Computed values

Ta2C (P-3m1), Cl trapped at a vacancy of C by PBEsol on rescaled r²SCAN geometries (remark: not checked against measurements; the lowest interstitial has a host atom off its site, which may take a high barrier to reach; in the undisturbed crystal it would dissolve less, bind to vacancies more strongly and perhaps move faster) → common logarithm of the vacancy content per matrix atom that puts half of the Cl in Cl–vacancy complexes at 100 °C -42.9, common logarithm of the vacancy content per matrix atom that puts half of the Cl in Cl–vacancy complexes at 400 °C -23.5, common logarithm of the vacancy content per matrix atom that puts half of the Cl in Cl–vacancy complexes at 800 °C -14.5
NbB2 (P6/mmm), Cl trapped at a vacancy of Nb by r²SCAN+rVV10 on rescaled r²SCAN geometries (remark: not checked against measurements; the real crystal is probably full of vacancies, unlike this ideal one; the small cell strains the interstitial, raising its energy) → common logarithm of the vacancy content per matrix atom that puts half of the Cl in Cl–vacancy complexes at 100 °C -71.3, common logarithm of the vacancy content per matrix atom that puts half of the Cl in Cl–vacancy complexes at 400 °C -40.1, common logarithm of the vacancy content per matrix atom that puts half of the Cl in Cl–vacancy complexes at 800 °C -25.6
RuO2 (P42/mnm), Cl trapped at a vacancy of Ru by r²SCAN+rVV10 on rescaled r²SCAN geometries (remark: not checked against measurements; run without spin, though r2SCAN would give the crystal moments) → common logarithm of the vacancy content per matrix atom that puts half of the Cl in Cl–vacancy complexes at 100 °C -45.9, common logarithm of the vacancy content per matrix atom that puts half of the Cl in Cl–vacancy complexes at 400 °C -25.6, common logarithm of the vacancy content per matrix atom that puts half of the Cl in Cl–vacancy complexes at 800 °C -16.2
orthorhombic RhSi (rhodium silicide) (Pnma), one Cl atom captured by the Si monovacancy by RPBE on rescaled r²SCAN geometries (remark: not checked against measurements) → common logarithm of the vacancy content per matrix atom that puts half of the Cl in Cl–vacancy complexes at 100 °C -62.4, common logarithm of the vacancy content per matrix atom that puts half of the Cl in Cl–vacancy complexes at 400 °C -34.8, common logarithm of the vacancy content per matrix atom that puts half of the Cl in Cl–vacancy complexes at 800 °C -21.9